Simulation summary

HSE06 ΔSCF on r²SCAN+rVV10 geometries predicts that a C atom (in a molecule with no bond to the surface; bonded to 2 N) of intact adsorbed 1,3-dimethylimidazol-2-ylidene on low-cristobalite SiO2 (101) facet carrying trimethylsilyloxy groups at 2.4/nm² and OH at 2.4/nm² (coverage 0.61 per nm²) (remark: not checked against measurements; one of several forms of this termination) has a C 1s binding-energy shift from the gas-phase IMe reference (C bonded to 2 N) of 0.19 eV.